DFT results

At the r2SCAN+rVV10 level, a neutral Mo-on-W antisite in WMo2Te6 in P-6m2 (36-atom cell) shows an average nearest-neighbor outward relaxation at the defect site of -0.001 Å and a max. displacement of host atoms of 0.007 Å.
At the r2SCAN level, a neutral Sb-on-Ga antisite (site 2 of 4) in Ga4AlAsSb4 in Cm (30-atom cell) shows an average nearest-neighbor outward relaxation at the defect site of 0.277 Å and a max. displacement of host atoms of 0.461 Å.
According to PBEsol, neutral As on the P site (As_P) (site 3 of 3) in Al8P6AsSb in Amm2 (32-atom cell) has an average nearest-neighbor outward relaxation at the defect site of 0.060 Å and a max. displacement of host atoms of 0.063 Å.
According to HSE06, a neutral Sr vacancy (V_Sr) in BiSrAsO5 in P-1 (32-atom cell) has an average nearest-neighbor outward relaxation at the defect site of 0.173 Å and a max. displacement of host atoms of 0.535 Å.
According to r2SCAN, neutral Cu on the Ru site (Cu_Ru) in ZnCu2RuSc4 in R-3m (32-atom cell) has an average nearest-neighbor outward relaxation at the defect site of 0.030 Å and a max. displacement of host atoms of 0.034 Å.
At the r2SCAN level, a neutral Ti vacancy (next to 3 O) in Ti8CO4 in P-4m2 (26-atom cell) shows an average nearest-neighbor outward relaxation at the defect site of -0.023 Å and a max. displacement of host atoms of 0.160 Å.
According to HSE06, a neutral O vacancy (V_O) (site 6 of 6) in MnRbO2 in P-1 (24-atom cell) (remark: not the ground state; doubtful: the run may have ended in a false, metastable or unconverged electronic or spin state) has an average nearest-neighbor outward relaxation at the defect site of 0.075 Å and a max. displacement of host atoms of 0.351 Å.
At the r2SCAN level, neutral Pt on the Pd site (Pt_Pd) in Pd2Pt5Sc in I4/mmm (32-atom cell) shows an average nearest-neighbor outward relaxation at the defect site of -0.001 Å and a max. displacement of host atoms of 0.006 Å.
According to r2SCAN, a neutral Fe vacancy (site 2 of 4) in rhombohedral Y2Fe17N3 in R-3m (44-atom cell) has an average nearest-neighbor outward relaxation at the defect site of -0.040 Å and a max. displacement of host atoms of 0.113 Å.
At the r2SCAN level, a neutral Ti vacancy (Vac_Ti) (4-fold site) in VTiCSi in Pmm2 (32-atom cell) shows an average nearest-neighbor outward relaxation at the defect site of 0.181 Å and a max. displacement of host atoms of 0.203 Å.
According to HSE06, a neutral O vacancy (V_O) (next to 1 B and 1 P) in stillwellite-type SrBPO5 (24-atom cell) has an average nearest-neighbor outward relaxation at the defect site of -0.305 Å and a max. displacement of host atoms of 0.988 Å.
At the r2SCAN level, neutral Sc on the Pd site (Sc_Pd) (site 3 of 5) in Sn3Pd12Sc in P4/mmm (32-atom cell) shows an average nearest-neighbor outward relaxation at the defect site of -0.004 Å and a max. displacement of host atoms of 0.041 Å.
At the r2SCAN level, neutral Mo on the Ga site (Mo_Ga) in GaMnMoC in P63mc (32-atom cell) (remark: doubtful: the cell, or its vacuum, may be too small for this result) shows an average nearest-neighbor outward relaxation at the defect site of 0.008 Å.
At the r2SCAN level, a neutral Mg vacancy (V_Mg) (next to 4 In and 6 Mg) in GaIn2Mg7 in P3m1 (70-atom cell) shows an average nearest-neighbor outward relaxation at the defect site of -0.196 Å and a max. displacement of host atoms of 2.401 Å.
At the HSE06 level, neutral Fe on the Th site (Fe_Th) in FeThH6 in R-3m (32-atom cell) shows an average nearest-neighbor outward relaxation at the defect site of 0.047 Å and a max. displacement of host atoms of 1.234 Å.
According to PBEsol, a neutral C vacancy (V_C) (5-fold site) in Al3DyC3 in P63/mmc (42-atom cell) has an average nearest-neighbor outward relaxation at the defect site of 0.027 Å and a max. displacement of host atoms of 0.141 Å.
At the r2SCAN+D3(BJ) level, a neutral Ti vacancy (V_Ti) (site 2 of 2) in Mo2Ti2SSe7 in P3m1 (36-atom cell) shows an average nearest-neighbor outward relaxation at the defect site of 0.455 Å and a max. displacement of host atoms of 1.154 Å.
At the r2SCAN level, a neutral Te vacancy (V_Te) in Pd6TaTe in P4/mmm (32-atom cell) shows an average nearest-neighbor outward relaxation at the defect site of -0.034 Å and a max. displacement of host atoms of 0.082 Å.
According to r2SCAN, a neutral O vacancy (V_O) (site 2 of 4) in ThBaP2O8 in C2/c (48-atom cell) has an average nearest-neighbor outward relaxation at the defect site of -0.217 Å and a max. displacement of host atoms of 0.235 Å.
According to PBEsol, a neutral O vacancy (V_O) (site 1 of 4) in monazite-type CaSeO4 (24-atom cell) has an average nearest-neighbor outward relaxation at the defect site of -0.273 Å and a max. displacement of host atoms of 0.377 Å.
According to r2SCAN, neutral Al on the C site (Al_C) (site 1 of 2) in Al2W3Zr3C4 in P-3m1 (48-atom cell) has an average nearest-neighbor outward relaxation at the defect site of 0.212 Å and a max. displacement of host atoms of 0.256 Å.
According to r2SCAN, a neutral Ti vacancy (V_Ti) in SnZnTi2 in P4/mmm (32-atom cell) has an average nearest-neighbor outward relaxation at the defect site of -0.028 Å and a max. displacement of host atoms of 0.052 Å.
At the r2SCAN level, a neutral C vacancy (V_C) (site 3 of 4) in Zr5Hf2C7 in R-3m (42-atom cell) shows an average nearest-neighbor outward relaxation at the defect site of 0.113 Å and a max. displacement of host atoms of 0.116 Å.
At the r2SCAN level, a neutral Si vacancy (V_Si) (9-fold site) in MoHfSi4 in P4/mmm (24-atom cell) shows an average nearest-neighbor outward relaxation at the defect site of -0.013 Å and a max. displacement of host atoms of 0.027 Å.
According to r2SCAN, a neutral C vacancy in CsRbC2 in Pnma (32-atom cell) has an average nearest-neighbor outward relaxation at the defect site of -0.610 Å and a max. displacement of host atoms of 0.625 Å.
According to r2SCAN, a neutral Nb vacancy (V_Nb) in CoRhNb2 in P4/mmm (32-atom cell) has an average nearest-neighbor outward relaxation at the defect site of -0.117 Å and a max. displacement of host atoms of 0.364 Å.
At the r2SCAN level, a neutral Cs vacancy (V_Cs) in Mg2KCsSb2 in P4mm (24-atom cell) shows an average nearest-neighbor outward relaxation at the defect site of -0.049 Å and a max. displacement of host atoms of 0.166 Å.
According to r2SCAN, a neutral Ta vacancy (V_Ta) (site 1 of 2) in NbTaTiC3 in P3m1 (48-atom cell) has an average nearest-neighbor outward relaxation at the defect site of 0.059 Å and a max. displacement of host atoms of 0.079 Å.
According to r2SCAN, neutral Al on the P site (Al_P) (site 4 of 6) in Al4GaBP6 in P1 (24-atom cell) has an average nearest-neighbor outward relaxation at the defect site of 0.141 Å and a max. displacement of host atoms of 0.275 Å.
At the r2SCAN level, a neutral Rh vacancy (V_Rh) in AgAuRhY in Pmmm (32-atom cell) shows an average nearest-neighbor outward relaxation at the defect site of 0.015 Å and a max. displacement of host atoms of 0.077 Å.
According to r2SCAN, a neutral Nb vacancy (Vac_Nb) (next to 13 Nb and 1 V) in VNb7 in I4/mmm (32-atom cell) (remark: doubtful: the result may have an error that comes from the set-up or the analysis) has an average nearest-neighbor outward relaxation at the defect site of -0.022 Å.
According to PBEsol, a neutral Ge vacancy in Co2Al2Ge in P-3m1 (30-atom cell) has an average nearest-neighbor outward relaxation at the defect site of -0.032 Å and a max. displacement of host atoms of 0.037 Å.